compound & system & method & remark & result \\
\hline
a parallel bilayer of WSe2 midway between AbA BcB and AbA CaC stacking & under a vertical pressure of 4 GPa, sites lettered from the bottom, anions in capitals & HSE06-D3(BJ) on r2SCAN+rVV10 geometries & not checked against measurements; sensitive to the layer spacing, which this method didn't relax & energy (enthalpy) relative to AbA BcB stacking 55.31 meV per unit cell \\
R-stacked bilayer WS2 halfway between the AbA BcB and AbA CaC stackings & out-of-plane pressure of 1 GPa, stacking labeled bottom to top, anions in uppercase & r2SCAN+rVV10 & not checked against measurements & energy (enthalpy) relative to AbA BcB stacking 19.28 meV per unit cell; interlayer spacing between the facing atomic planes 3.117 Å \\
R-stacked bilayer MoSe2 halfway between the AbA BcB and AbA CaC stackings & out-of-plane pressure of 1 GPa, stacking labeled bottom to top, anions in uppercase & HSE06-D3(BJ) on r2SCAN+rVV10 geometries & not checked against measurements; sensitive to the layer spacing, which this method didn't relax & energy (enthalpy) relative to AbA BcB stacking 36.95 meV per unit cell \\
R-stacked bilayer MoS2 halfway between the AbA BcB and AbA CaC stackings & out-of-plane pressure of 8 GPa, stacking labeled bottom to top, anions in uppercase & LDA & not checked against measurements & energy (enthalpy) relative to AbA BcB stacking 69.30 meV per unit cell; interlayer spacing between the facing atomic planes 2.549 Å \\